Si3GeS4Se4 in P1 by r2SCAN+D3(BJ) → enthalpy of formation -0.59 eV per atom
ordered Sn0.125Ge0.125Si0.75 in Pmm2 by SevenNet-0 (machine-learned potential) → volume 22.2 Å3/atom
La2ZnSi in Pmc2_1 by PBEsol → bulk elastic modulus 58 GPa
YAg3Ge in P4mm by PET-MAD-S 1.6 (machine-learned potential) → bulk elastic modulus 81 GPa
LaY3Pd4O10 in Pm by r2SCAN → volume 12.9 Å3/atom
Ta2NbMo3 in R-3m by r2SCAN → electron-phonon resistivity at 300 K 29.3 uOhm cm
ordered Sn0.5Si0.5O2 in Cmmm by LDA → Debye temperature from elastic constants 736.1 K
ZrNbMn2 in P4/mmm by r2SCAN+SOC → calculated Eg 0.00 eV